DFT results

Al2HfO5 [Cmcm], CB electrons by r2SCAN+SOC -> Seebeck coefficient at 300 K (doping 1e+18 per cm³) -632 μV/K, Seebeck coefficient at 300 K (doping 1e+19 per cm³) -435 μV/K, Seebeck coefficient at 300 K (doping 1e+20 per cm³) -242 μV/K, Seebeck coefficient at 300 K (doping 1e+21 per cm³) -72 μV/K
Ga2Al4O9 [P-3c1], CB electrons by HSE06+SOC -> Seebeck coefficient at 300 K (doping 1e+18 per cm³) -364 μV/K, Seebeck coefficient at 300 K (doping 1e+19 per cm³) -178 μV/K, Seebeck coefficient at 300 K (doping 1e+20 per cm³) -54 μV/K
Cu4TiTe4 [I-42m], CB electrons by HSE06+SOC -> Seebeck coefficient at 300 K (doping 1e+18 per cm³) -563 μV/K, Seebeck coefficient at 300 K (doping 1e+19 per cm³) -366 μV/K, Seebeck coefficient at 300 K (doping 1e+20 per cm³) -184 μV/K, Seebeck coefficient at 300 K (doping 1e+21 per cm³) -53 μV/K
K2Sn(OH)6 [R-3], valence-band holes by r2SCAN+SOC (remark: The holes are so heavy that they may hop rather than move in bands, which the calculation assumes) -> Seebeck coefficient at 300 K (doping 1e+18 per cm³) 792 μV/K, Seebeck coefficient at 300 K (doping 1e+19 per cm³) 594 μV/K, Seebeck coefficient at 300 K (doping 1e+20 per cm³) 396 μV/K, Seebeck coefficient at 300 K (doping 1e+21 per cm³) 201 μV/K
BaSrMgSi2O7 [P21], valence-band holes by r2SCAN+SOC (remark: The holes are so heavy that they may hop rather than move in bands, which the calculation assumes) -> Seebeck coefficient at 300 K (doping 1e+18 per cm³) 765 μV/K, Seebeck coefficient at 300 K (doping 1e+19 per cm³) 566 μV/K, Seebeck coefficient at 300 K (doping 1e+20 per cm³) 368 μV/K, Seebeck coefficient at 300 K (doping 1e+21 per cm³) 173 μV/K
Pt2GeO6 [C2/m], electrons by r2SCAN+SOC -> Seebeck coefficient at 300 K (doping 1e+18 per cm³) -506 μV/K, Seebeck coefficient at 300 K (doping 1e+19 per cm³) -310 μV/K, Seebeck coefficient at 300 K (doping 1e+20 per cm³) -135 μV/K, Seebeck coefficient at 300 K (doping 1e+21 per cm³) -57 μV/K
Sr7H12Cl2 [P-6], CB electrons by HSE06+SOC -> Seebeck coefficient at 300 K (doping 1e+18 per cm³) -685 μV/K, Seebeck coefficient at 300 K (doping 1e+19 per cm³) -487 μV/K, Seebeck coefficient at 300 K (doping 1e+20 per cm³) -291 μV/K, Seebeck coefficient at 300 K (doping 1e+21 per cm³) -117 μV/K
TeOF2 [P21], CB electrons by r2SCAN+SOC -> Seebeck coefficient at 300 K (doping 1e+18 per cm³) -592 μV/K, Seebeck coefficient at 300 K (doping 1e+19 per cm³) -394 μV/K, Seebeck coefficient at 300 K (doping 1e+20 per cm³) -203 μV/K, Seebeck coefficient at 300 K (doping 1e+21 per cm³) -64 μV/K
BaY2Si3O10 [P21/m], CB electrons by r2SCAN+SOC -> Seebeck coefficient at 300 K (doping 1e+18 per cm³) -398 μV/K, Seebeck coefficient at 300 K (doping 1e+19 per cm³) -208 μV/K, Seebeck coefficient at 300 K (doping 1e+20 per cm³) -69 μV/K
DyAuPb [F-43m], valence-band holes by HSE -> Seebeck coefficient at 300 K (doping 1e+18 per cm³) -14 μV/K, Seebeck coefficient at 300 K (doping 1e+19 per cm³) 149 μV/K, Seebeck coefficient at 300 K (doping 1e+20 per cm³) 108 μV/K, Seebeck coefficient at 300 K (doping 1e+21 per cm³) 25 μV/K
cubic InP [F-43m], CB electrons by r2SCAN+SOC -> Seebeck coefficient at 300 K (doping 1e+18 per cm³) -183 μV/K, Seebeck coefficient at 300 K (doping 1e+19 per cm³) -58 μV/K
Ca2Zn2As3 [C2/m], valence-band holes by r2SCAN+SOC (remark: The undoped crystal's own electrons and holes change the coefficient by 10 μV/K or more up to 10¹⁸ per cm³ at 600 K and up to 10¹⁹ at 900 K, and the second set's often at heavier doping and lower temperature too. Those values hang on the gap, and on giving electrons and holes the same relaxation time. r2SCAN usually makes a gap too narrow. HSE06 gives these bands a gap of 0.80 eV) -> Seebeck coefficient at 300 K (doping 1e+18 per cm³) 483 μV/K, Seebeck coefficient at 300 K (doping 1e+19 per cm³) 287 μV/K, Seebeck coefficient at 300 K (doping 1e+20 per cm³) 106 μV/K, Seebeck coefficient at 300 K (doping 1e+21 per cm³) 11 μV/K